Calculated properties

With RPBE, we obtain for Pb2ZrHfO6 (space group P4mm) a calculated smallest direct gap of 2.425 eV.